With DFT-r2SCAN, we obtain for HfFe4B in No. 191 a Fe–B nearest-neighbor distance of 2.07 Å, a first-neighbor distance r(Fe–Fe) of 2.44 Å, a Hf–B nearest-neighbor distance of 2.82 Å and a Hf–Fe nearest-neighbor distance of 2.82 Å. Calculations on Au3GeBi2 in No. 44 with DFT-r2SCAN yield an Au–Ge nearest-neighbor distance of 2.59 Å and an Au–Bi nearest-neighbor distance of 2.99 Å. With DFT-r2SCAN, we obtain for Y3AgZn2 in No. 123 an Y–Zn nearest-neighbor distance of 3.07 Å and an Y–Ag nearest-neighbor distance of 3.14 Å. With r2SCAN+rVV10, we obtain for La6Sb3As2Se in No. 12 a La–As nearest-neighbor distance of 3.08 Å, a La–Se nearest-neighbor distance of 3.15 Å and a La–Sb nearest-neighbor distance of 3.19 Å. Calculations on La2PdSb2 in No. 186 with r2SCAN+rVV10 yield a Pd–Sb nearest-neighbor distance of 2.67 Å and a La–Sb nearest-neighbor distance of 3.26 Å. With DFT-r2SCAN, we obtain for Na6PdF8 in No. 225 a Pd–F nearest-neighbor distance of 2.17 Å and a Na–F nearest-neighbor distance of 2.31 Å. Calculations on Pd6Pt2Al in No. 12 with DFT-r2SCAN yield a Pd–Al nearest-neighbor distance of 2.58 Å, a first-neighbor distance r(Pd–Pd) of 2.71 Å and a Pd–Pt nearest-neighbor distance of 2.72 Å. With DFT-r2SCAN, we obtain for Zr8Pd3In in No. 123 a Zr–Pd nearest-neighbor distance of 2.90 Å and a Zr–In nearest-neighbor distance of 3.11 Å. With DFT-r2SCAN, we obtain for Pu2ClF6 in No. 71 a Pu–F nearest-neighbor distance of 2.28 Å and a Pu–Cl nearest-neighbor distance of 2.70 Å. With DFT-r2SCAN, we obtain for WPt6Ag in No. 123 a first-neighbor distance r(Pt–Pt) of 2.73 Å, a W–Pt nearest-neighbor distance of 2.73 Å and a Pt–Ag nearest-neighbor distance of 2.81 Å. With r2SCAN+rVV10, we obtain for C10H10BiN11 in No. 36 a C–H nearest-neighbor distance of 1.08 Å, a first-neighbor distance r(N–N) of 1.15 Å, a C–N nearest-neighbor distance of 1.34 Å and a Bi–N nearest-neighbor distance of 2.31 Å. Calculations on Zr2VMn3 in No. 194 with DFT-r2SCAN yield a V–Mn nearest-neighbor distance of 2.55 Å and a Zr–Mn nearest-neighbor distance of 2.93 Å.